Calculated properties

monoclinic CsZnAs [C2/m, #12], (010) surface plane, 6.3 Å film | r2SCAN | ionization energy 3.6 eV
Sn3PO4F3 [P1], H substituting for O (1-fold site), 1 in 12 | r²SCAN+rVV10 | substitution energy E_sub 5.4 eV
monoclinic PtNi2 [C2/m, #12], (100) surface plane, 15.4 Å film | LDA | density of electronic states g(E) within roughly 0.2 eV on either side of the Fermi level 1.765 states/eV per atom | near-EF spin polarization -64.71 % | maximum spin magnetic moment on a single atom 0.831 μ_B
MnNi2 [I41/amd], (101) surface, 10.4 Å film | r2SCAN | mean nearest-neighbour (NN) spacing 2.460 Å | distance between the top and bottom atomic planes of the slab 10.04 Å | shortest nearest-neighbor distance 2.375 Å
rhombohedral InNiF6 [R-3, #148], (10-10) surface plane, 4.4 Å film | PBEsol | maximum spin magnetic moment on a single atom 1.968 μ_B
rhombohedral Mo2Ru4CuAl [R-3m, #166], (11-20) surface plane, 10.6 Å film | PBEsol | work function 4.9 eV
orthorhombic Ta3V2Mo3 [Immm, #71], (010) surface plane, 9.0 Å film | HSE06 | work function 4.9 eV
orthorhombic Rb2CuAuIBr5 [Fmm2, #42] | PBEsol | directionally averaged hole effective mass (harmonic mean) 0.244 m₀
Sr2SeBr2, Cl substituting for Br in a sheet, 1 in 14 | HSE03 (remark: doubtful) | ionization energy 7.2 eV
monoclinic Cd3SnPb2As3Sb3 [Cm, #8] | r2SCAN | ΔEf -0.1 eV/atom
ZrMnGe [I4/mmm], (001) surface, 13.5 Å film | LDA | net magnetic moment μ 0.8 μB per atom
orthorhombic Ba4GaTaO8 [Cmmm, #65], Rb atom occupying a Ba lattice site (site 1 of 2), 25% Rb | r²SCAN+SOC | net spin magnetisation per cell 0.988 μ_B | maximum spin magnetic moment on a single atom 0.463 μ_B | maximum on-site orbital magnetic moment (absolute value) 0.004 μ_B
triclinic Ag7Al [P-1, #2], neutral Ag-site vacancy (site 3 of 4), 24-atom cell, Ag-rich | r2SCAN | E_f 0.8 eV
rhombohedral Y8CGe3Te4 [R-3m, #166], neutral Te-site vacancy (site 2 of 2), 32-atom cell | PBEsol0 (remark: doubtful: the moment doesn't fit the electron count, so bands are partly filled on this k-mesh) | calculated gap between the highest occupied and lowest unoccupied levels 0.000 eV | net spin magnetisation per cell 1 μ_B | maximum spin magnetic moment on a single atom 0.036 μ_B
tetragonal Ba2NiN2 [I4/mmm, #139] | r2SCAN | ΔEf -0.6 eV/atom
1T-PtSe2, Al atom occupying a Pt lattice site, 1 in 9 | vdW-DF-cx | density of electronic states g(E) within roughly 0.4 eV on either side of the Fermi level 0.220 states/eV per atom
rhombohedral InAl3P3Sb [R3m, #160], (11-20) surface plane, 4.1 Å film | HSE06 | mean nearest-neighbour (NN) spacing 2.361 Å | distance between the top and bottom atomic planes of the slab 3.023 Å | shortest nearest-neighbor distance 2.288 Å
ZrNbNiP [P21/m], (010) surface, 8.9 Å film | HISS (remark: doubtful: it includes the strain energy of another functional's geometry) | surface energy per unit area 2.6 J m-2
monoclinic Y2ScGaN4 [C2/m, #12] | DD-r²SCANH | calculated maximum bandgap in the neighbourhood of the Fermi energy 1.707 eV | calculated gap between the highest occupied and lowest unoccupied levels 1.707 eV
TaRuRhGe [I-4m2], (100) surface, 6.0 Å film | r2SCAN | density of electronic states g(E) within roughly 0.2 eV on either side of the Fermi level 0.780 states/eV per atom
infinite-layer SrCuO2 [P4/mmm, #123], Re atom occupying a Sr lattice site, 1 in 8 | r²SCAN+D3(BJ) (remark: doubtful) | net spin magnetisation per cell 2.938 μ_B
rhombohedral SrNiGe2 [R-3m, #166], (11-20) surface plane, 4.0 Å film | r2SCAN | surface energy per unit area 0.9 J m-2
Ta2AlC MAX phase, (11-20) surface plane, 6.1 Å film | r2SCAN | surface energy per unit area 2.9 J m-2
rock-salt PbTe [Fm-3m] | PBEsol | bulk modulus 45 GPa; vs experiment: bulk modulus = 41 GPa (rock-salt)
orthorhombic La4SbSe2S [Imma, #74], (110) surface plane, 6.1 Å film | r2SCAN | mean nearest-neighbour (NN) spacing 3.001 Å | distance between the top and bottom atomic planes of the slab 3.685 Å | shortest nearest-neighbor distance 2.862 Å
Au3Ag3Ga [P63/m], (0001) surface, 11.8 Å film | HSE06 | work function 4.8 eV
monoclinic Ta5MoMn2Ga4C4 [Cm, #8], close pair | HSE06 (remark: doubtful: it includes the strain energy of another functional's geometry) | defect–defect interaction energy (negative if attractive) 0.115 eV
tetragonal TiPd3 [I4/mmm, #139], neutral Pd-site vacancy (site 2 of 2), 32-atom cell | rev-vdW-DF2 | density of electronic states g(E) within roughly 0.4 eV on either side of the Fermi level 0.657 states/eV per atom
orthorhombic YGe2NbO6 [Amm2, #38], (010) surface plane, 9.3 Å film | r2SCAN | ionization energy 6.5 eV
Y8As4PSe3 [R-3m], neutral Se vacancy, 32-atom cell, from the pure elements | HSE06 (remark: doubtful: it includes the strain energy of another functional's geometry) | E_f 4.6 eV
Sr2B2S5 [P1], neutral S interstitial, 36-atom cell | r2SCAN | greatest distance moved by any host atom 0.705 Å
VGe2 [P6222] | PET-MAD-S 1.6 (machine-learned potential) | ΔEf -0.1 eV/atom